First-principles data

Q: What does CCSD(T)//ωB97X-D3(BJ) give for the removal of one fluorine atom from an isolated TiF(OH)<sub>2</sub> molecule to leave Ti(OH)<sub>2</sub> (remark: not checked against measurements)?
A: The bond cleavage energy at 0 K is 6.48 eV.